At the r2SCAN ΔSCF level, an In atom (neighbours O at 2.07, 2.08, 2.09, 2.26 and 2.49 Å; nearest metal Ga at 3.21 Å; 2.81 Å from the defect) at interstitial H (charge +1; as a hydroxyl; nearest metals In at 2.7 Å, In at 2.8 Å, Zn at 2.9 Å, In at 3.2 Å and In at 3.6 Å) in low-density a-InGaZnO₄ (ρ = 4.75 g/cm³) (remark: not checked against measurements; a learned potential made the glass; includes a lasting rearrangement of the glass; without the cell's charged background, about 0.2 eV higher per unit of positive charge) shows an In 3d binding energy relative to the average for indium in the defect-free film of 0.45 eV.